With GGA-PBEsol, we obtain for A15 V3Ir [Pm-3n] a phonon-limited electrical resistivity at 300 K in the lowest-resistivity direction of 24.19 micro-ohm cm, a resistivity anisotropy ρ$_{max}$/ρ$_{min}$ of 1.00 and a 300 K nanowire resistivity for a square cross section 8 nm on a side of 37.2 micro-ohm cm.
Calculations on CuHfPSi [P4/nmm, #129] with r2SCAN meta-GGA yield a phonon-limited electrical resistivity at 300 K in the lowest-resistivity direction of 11.23 micro-ohm cm, a resistivity anisotropy ρ$_{max}$/ρ$_{min}$ of 3.49, a ρ$_{ph}$(77 K) from Ziman's formula with r2SCAN of 1.41 micro-ohm cm, a temperature coefficient of resistivity (TCR) due to electron-phonon scattering at 300 K, calculated with r2SCAN of 0.41 % per K, a Drude relaxation time at 300 K (r2SCAN) of 27.2 fs and a r2SCAN plasma frequency of 3.50 eV.
With GGA-PBEsol, we obtain for Al$_{4}$AuGe$_{2}$La [R$\bar{3}$m, #166] a phonon-limited electrical resistivity at 300 K in the lowest-resistivity direction of 14.27 micro-ohm cm, a resistivity anisotropy ρ$_{max}$/ρ$_{min}$ of 3.96, a ρ$_{ph}$(77 K) from Ziman's resistivity formula of 2.70 micro-ohm cm, a phonon-limited TCR at 300 K of 0.37 % per K, a Drude scattering time τ at 300 K of 18.9 fs and an unscreened plasma energy ħω_p calculated with the PBEsol functional of 3.69 eV.
With GGA-PBEsol, we obtain for CaCu$_{2}$Mg$_{2}$ [I4/mmm, #139] a phonon-limited electrical resistivity at 300 K in the lowest-resistivity direction of 5.64 micro-ohm cm, a resistivity anisotropy ρ$_{max}$/ρ$_{min}$ of 1.24 and a 300 K nanowire resistivity for a square cross section 8 nm on a side of 14.6 micro-ohm cm.
Calculations on Au2Be [I4/mmm] with GGA-PBEsol yield a phonon-limited electrical resistivity at 300 K in the lowest-resistivity direction of 6.77 micro-ohm cm, a resistivity anisotropy ρ$_{max}$/ρ$_{min}$ of 1.04, a ρ$_{ph}$(77 K) from Ziman's resistivity formula of 1.29 micro-ohm cm, a phonon-limited TCR at 300 K of 0.36 % per K, a Drude scattering time τ at 300 K of 9.9 fs and an unscreened plasma energy ħω_p calculated with the PBEsol functional of 8.50 eV.
With r2SCAN meta-GGA, we obtain for NiAs-type ScTe [P63/mmc] a phonon-limited electrical resistivity at 300 K in the lowest-resistivity direction of 28.03 micro-ohm cm.
With GGA-PBEsol, we obtain for Ni2InSb [P-6m2] a phonon-limited electrical resistivity at 300 K in the lowest-resistivity direction of 5.59 micro-ohm cm, a resistivity anisotropy ρ$_{max}$/ρ$_{min}$ of 3.29, a ρ$_{ph}$(77 K) from Ziman's resistivity formula of 1.26 micro-ohm cm, a phonon-limited TCR at 300 K of 0.356 % per K, a Drude scattering time τ at 300 K of 16.7 fs and an unscreened plasma energy ħω_p calculated with the PBEsol functional of 6.34 eV.
With GGA-PBEsol, we obtain for GaLaNi$_{4}$ [P$\bar{6}$m2, #187] a phonon-limited electrical resistivity at 300 K in the lowest-resistivity direction of 15.31 micro-ohm cm, a resistivity anisotropy ρ$_{max}$/ρ$_{min}$ of 2.64, a ρ$_{ph}$(77 K) from Ziman's resistivity formula of 4.61 micro-ohm cm, a phonon-limited TCR at 300 K of 0.36 % per K, a Drude scattering time τ at 300 K of 14.3 fs and an unscreened plasma energy ħω_p calculated with the PBEsol functional of 3.62 eV.
Calculations on BaPd2As2 [P4/mmm] with GGA-PBEsol yield a phonon-limited electrical resistivity at 300 K in the lowest-resistivity direction of 33.57 micro-ohm cm, a resistivity anisotropy ρ$_{max}$/ρ$_{min}$ of 1.98, a ρ$_{ph}$(77 K) from Ziman's resistivity formula of 8.30 micro-ohm cm, a phonon-limited TCR at 300 K of 0.35 % per K, a Drude scattering time τ at 300 K of 7.1 fs and an unscreened plasma energy ħω_p calculated with the PBEsol functional of 4.15 eV.
With GGA-PBEsol, we obtain for shandite-type In$_{2}$Rh$_{3}$S$_{2}$ a phonon-limited electrical resistivity at 300 K in the lowest-resistivity direction of 54.25 micro-ohm cm, a resistivity anisotropy ρ$_{max}$/ρ$_{min}$ of 1.18, a ρ$_{ph}$(77 K) from Ziman's resistivity formula of 10.24 micro-ohm cm, a phonon-limited TCR at 300 K of 0.36 % per K, a Drude scattering time τ at 300 K of 8.9 fs and an unscreened plasma energy ħω_p calculated with the PBEsol functional of 3.03 eV.
Calculations on BeSiZr [P$\bar{6}$m2, #187] with GGA-PBEsol yield a phonon-limited electrical resistivity at 300 K in the lowest-resistivity direction of 11.48 micro-ohm cm, a resistivity anisotropy ρ$_{max}$/ρ$_{min}$ of 1.15, a ρ$_{ph}$(77 K) from Ziman's resistivity formula of 1.04 micro-ohm cm, a phonon-limited TCR at 300 K of 0.44 % per K, a Drude scattering time τ at 300 K of 64.5 fs and an unscreened plasma energy ħω_p calculated with the PBEsol functional of 2.46 eV.
Calculations on S$_{4}$Sc$_{3}$Zr$_{2}$ [P$\bar{3}$m1, #164] with GGA-PBEsol yield a phonon-limited electrical resistivity at 300 K in the lowest-resistivity direction of 41.01 micro-ohm cm, a resistivity anisotropy ρ$_{max}$/ρ$_{min}$ of 1.14, a ρ$_{ph}$(77 K) from Ziman's resistivity formula of 6.40 micro-ohm cm, a phonon-limited TCR at 300 K of 0.37 % per K, a Drude scattering time τ at 300 K of 5.8 fs and an unscreened plasma energy ħω_p calculated with the PBEsol functional of 4.33 eV.